Calculated properties

1. hcp Co, Si-vacancy complex, in the lowest form on its migration path: DFT (PBEsol) local magnetic moment on the solute atom -0.1 Bohr magnetons, total magnetization change on defect formation -4.8 Bohr magnetons
2. TiO<sub>2</sub> in the rutile structure with Si occupying 1 of the Ti sites in 8 formula units, (110) film clamped to the lattice of RuO2, space group P1, the ideal rutile cell's axes a ≤ b, single domain at 0 K and fixed strain: r2SCAN+rVV10 with PBEsol's Born charges and ε∞ (remark: this method missed its lab check; a very soft mode makes the permittivity uncertain normal to the film; for one orientation of the dopants; the cell is polar, so this may be a frozen ferroelectric's response; undoped rutile TiO2 comes out much too soft) mean static dielectric constant ε<sub>0</sub> 195, out-of-plane ε(0) 119, static dielectric constant ε<sub>0</sub> in the a direction 119, static dielectric constant along b 153, static permittivity ε<sub>c</sub> 312
3. a-Al<sub>2</sub>O<sub>3</sub> with OH coverage of 7.2 nm⁻², surface O atom (bonded to H, and to Si of the adsorbate; donating an H bond to O; 1.1 Å below the adsorbate-free surface's top heavy atom) beside reacted SiHCl3 (split into Cl2H2OSi (with OH from the slab, with no bond to the surface) and Cl (on Al)), coverage 0.90 per nm²: r2SCAN ΔSCF on r2SCAN+rVV10 geometries (remark: its lab check passed, but had no case like this; one small patch, and a learned potential made the glass; the surface is metastable, as it has a lower form; other products may be lower) O 1s binding energy (referenced to the vacuum level of the adsorbate-free surface, calibrated to one measured line) 537.68 eV, O 1s relative binding energy (substrate line set to zero) 1.65 eV, O 1s core-level shift excluding final-state screening, relative to the same line of the substrate 1.11 eV, final-state term of ΔE<sub>B</sub>(O 1s) relative to the substrate peak 0.54 eV
4. GaI + F⁻ channel of DEA to gaseous GaFI: B2GP-PLYP-D3(BJ)//ωB97X-D3(BJ) (remark: not checked against measurements) E<sub>th</sub> (thermochemical, 0 K) -0.08 eV
5. individual Mo atom on the (111) surface of Ir, unreacted with the surface: r2SCAN+rVV10 (remark: this method missed its lab check) adatom binding energy E<sub>b</sub>, free-atom reference (positive = bound) 4.83 eV
6. clean ruthenium (0001) surface, reaction Ru(tmm)(CO)3 → C7H5O3Ru* + H* (by C-H scission; Ru(tmm)(CO)3 = tricarbonyl(trimethylenemethane)ruthenium) at a full inhibitor layer of hexanethiol (bound by HexSH → C6H13S* + ½ H2; 5.7 per nm²), 1.57 nm² cell: r2SCAN+rVV10 (remark: not checked against measurements; from a constrained structure, not a true saddle; the inhibitors move aside, over an unknown barrier) energy of the transition state with respect to the separated reactants 3.37 eV, ΔE‡ (from the adsorbed state) 3.69 eV, E<sub>TS</sub>(inhibited) − E<sub>TS</sub>(uninhibited), each at its best site 7.00 eV
7. uncovered Ru(0001) compared with a SiOCH surrogate, methylated amorphous SiO<sub>2</sub> carrying 2.8 Si-bound CH<sub>3</sub> and 1.4 OH per nm², initial uptake of bis(cyclopentadienyl)ruthenium after the inhibitor aniline (100 Pa; a layer with a one-molecule gap in each cell wherever it stays), precursor at 10 Pa: transition-state theory on r2SCAN+rVV10 (no better than guessing on published processes) (remark: this method missed its lab check on sticking probabilities; first steps on ideal surfaces, not a film's selectivity; one patch of a glass that a learned potential made; the slab may have a lower form; this approach missed its lab check on selectivity; uptake on Ru(0001) may be too high; uptake on SiOCH is rough) log10[uptake rate on Ru(0001) / uptake rate on SiOCH] at 150 °C 23.9, log10[uptake rate on Ru(0001) / uptake rate on SiOCH] at 250 °C 19.2, log10[uptake rate on Ru(0001) / uptake rate on SiOCH] at 350 °C 16.1
8. alpha-quartz SiO<sub>2</sub> (space group P3<sub>2</sub>21), Sb at the Si position, charge 0, spin 1/2, about C1 symmetry, nucleus: O with 1 Si at 1.63 Å and 1 Sb at 1.99 Å, 1.99 Å from the atom with the most spin: DD-PBE0 on HSE06 geometries (remark: the sign means little, as η is near 1) eQV_zz/h at the ¹⁷O nucleus 4.93 MHz
9. C54-TiSi<sub>2</sub> grain boundary (asymmetric, (-7 1 5)/(0 1 -2), 77° misorientation), with a the shortest axis and c the longest: PBEsol + Landauer transport (remark: the same calculation in r2SCAN missed its lab check on pure metals' clean boundaries; a form of nearly equal energy has another resistance) area-specific resistance 2.35 fΩ m², average electron reflection coefficient, incident from the (-7 1 5) grain 61.3 %, average electron reflection coefficient, incident from the (0 1 -2) grain 57.1 %, area-normalized Landauer conductance 0.2521 ×10¹⁵ S/m²
10. wurtzite GaN (space group P63mc), interstitial Ti, net spin 1 μB at charge +3 and 2 μB at charge +2: hybrid DFT (HSE06) mass-weighted atomic displacement between the relaxed +3 and +2 charge states 7.07 amu^½ Å, max. atomic displacement, +3/+2 0.71 angstrom
11. zinc blende Ge<sub>0.5</sub>Si<sub>0.5</sub> (space group F-43m), Br at the Ge position: r2SCAN with HSE06 band edges (remark: a lower state may be missing) lower limit of the stable charge states 0.00 e
12. clean platinum (111) surface, reaction Ru(tmm)(CO)3 → Ru(tmm)(CO)2* + CO* (Ru(tmm)(CO)3 = tricarbonyl(trimethylenemethane)ruthenium) at a full inhibitor layer of butanethiol (bound by BuSH → C4H9S* + ½ H2; 5.4 per nm²), 1.67 nm² cell, gas at 10 Pa: transition-state theory on r2SCAN+rVV10 (remark: not checked against measurements; from a constrained structure, not a true saddle; the final products' energy is unknown; with estimated vibrations) log10 of the net rate per site in s⁻¹ at 150 °C, ignoring competing reactions -41.8, log10 of the net rate per site in s⁻¹ at 250 °C, ignoring competing reactions -34.2, log10 of the net rate per site in s⁻¹ at 350 °C, ignoring competing reactions -29.0
13. an isolated pair of neutral F and Tc atoms, lowest electronic state found, spin-unrestricted: scalar-relativistic r2SCAN expectation value of the S² operator with the atoms 0.2 Å apart 2.00, expectation value of the S² operator with the atoms 0.25 Å apart 2.00, expectation value of the S² operator with the atoms 0.3 Å apart 2.00, expectation value of the S² operator with the atoms 0.35 Å apart 2.00, expectation value of the S² operator with the atoms 0.4 Å apart 2.01, expectation value of the S² operator with the atoms 0.45 Å apart 2.01
14. Si(100)-(2×1) with coadsorbed NH<sub>2</sub> and H (one pair per dimer, all NH<sub>2</sub> along one edge of the dimer row), band of the scissor of NH2 bonded to Si (4 modes per cell), 1.2 nm² cell: r2SCAN+rVV10 harmonic freq. (intensity-weighted avg.) 1568 cm⁻¹, harmonic band position after H → D exchange 1164 cm⁻¹
15. Ge(111) with a single fluorine atom chemisorbed on each first-layer germanium atom, etch step (*Ge)3GeF + HF(g) → (*Ge)2GeF2 + *GeH (HF breaking the Ge-Ge back bond), 1.25 nm² cell: HSE06-D3(BJ)//r2SCAN+rVV10 with a ωB97M-V cluster correction (remark: r2SCAN+rVV10 missed its lab check on barriers) intrinsic activation barrier (referenced to the adsorbed reactants) 2.11 eV, activation energy of the reverse reaction 1.22 eV, overall E<sub>a</sub> (max. rise from any state to a later state) 2.11 eV
16. vacancy-compensated Al-doped Hf<sub>0.5</sub>Zr<sub>0.5</sub>O<sub>2</sub> (monoclinic, P21/c) with 6.25% Al on cation sites and 1.56% vacancies on O sites, stress-free, one quasi-random Hf15Zr15Al2O63 cell: DFT (LDA) (remark: not checked against measurements) relative energy (polar Pca2_1 phase = 0) -37.4 meV per formula unit
17. the reaction Si3H8* + F* → SiH3SiH2SiH2* + HF* on Si-terminated IrSi(011) (axes b < a < c): rev-vdW-DF2 d<sub>TS</sub>(Si-H), breaking bond 1.92 angstrom, forming H-F bond distance at the TS 1.25 angstrom, imaginary frequency of the transition state (magnitude, rigid slab) 1213 cm⁻¹, net QTAIM charge on the adsorbate in the transition state -0.47 e, E<sub>ZPE</sub>(TS) − E<sub>ZPE</sub>(IS) -0.10 eV
18. elementary step cyclo[C(CH<sub>2</sub>)CHCHCHCH]* + O* -> cyclo[C(CH)CHCHCHCH]* + OH* on the Rh(211) surface: r2SCAN+rVV10//rev-vdW-DF2 (remark: not checked against measurements; the slab's lower magnetic state isn't used) ΔE<sub>r</sub> (each adsorbed species calculated separately) 0.10 eV
19. vacancy-compensated Zn-doped ZrO<sub>2</sub> (monoclinic, P21/c) with 6.25% Zn on cation sites and 3.12% vacancies on O sites, stress-free, one quasi-random Zr30Zn2O62 cell: r2SCAN+rVV10 (remark: not checked against measurements) min(a<sub>pc</sub>, b<sub>pc</sub>, c<sub>pc</sub>) 5.142 angstrom, second-longest pseudocubic lattice parameter 5.205 angstrom, maximum pseudocubic lattice parameter 5.300 angstrom
20. charge-compensated Ca-doped tetragonal ZrO<sub>2</sub> (P42/nmc) with Ca on 3.12% of cation sites and vacancies on 1.56% of O sites, clamped to the polar phase's (111) plane at +1% biaxial strain, in its own lowest orientation, one quasi-random Zr31CaO63 cell: r2SCAN+rVV10 (remark: this method missed its lab check) film energy relative to the polar orthorhombic phase (Pca2_1) film 15.4 meV per formula unit
21. the gas-phase dissociation LuO → Lu + O: ωB97M-V//ωB97X-D3(BJ) (remark: not checked against measurements; includes a large, rough spin-orbit shift; an atom's spin-orbit lowering may be too small) dissociation energy at 0 K 6.50 eV
22. gas-phase ligand exchange Ni(CH2CHCH2)Cp + SiH2Cl2 → NiCpCl + SiH2ClCH2CHCH2: ωB97X-D3(BJ) Ni–C bond distance (reacting bond, first reactant) 1.94 angstrom, Mayer bond order in reactant 1 of the Ni–C bond involved in the reaction 1.96, q<sub>Hirshfeld</sub>(Ni) in the first reactant 0.10 e, length of the silicon–chlorine bond that reacts in the second reactant 2.04 angstrom, MBO of the reacting Si–Cl bond in reactant 2 1.18, Hirshfeld charge on Si in the second reactant 0.35 e
23. vacuum-separated ZrO<sub>2</sub> (111) slab containing 3 cation planes and constructed from the non-centrosymmetric orthorhombic structure (space group Pca2_1), polar axis c, with 4 H2O taken up on each face per 46 Å² cell: one-shot HSE06 on r2SCAN+rVV10 orbitals and geometries (remark: not checked against measurements; some molecules are loosely bound and turn easily; sensitive to the arrangement of H; the k-mesh can miss a band edge) IP of the P+ surface 6.05 eV, ionization potential of the negatively polarized surface 6.55 eV, electron affinity of the positive polar surface 0.84 eV, electron affinity of the negative polar surface 1.34 eV, computed bandgap (counting any surface states) 5.2 eV
24. the transition state of the gas-phase reaction MoOCl4 + Si(OH)(OSiH3)3 → MoO(OSi(OSiH3)3)Cl3 + HCl, singlet path; second reactant: a molecular model of a lone silanol; surface modeled: silica: ωB97X-D3(BJ) magnitude of ν<sub>imag</sub> 887 cm⁻¹, q<sub>Hirshfeld</sub> (first reactant fragment) 0.07 e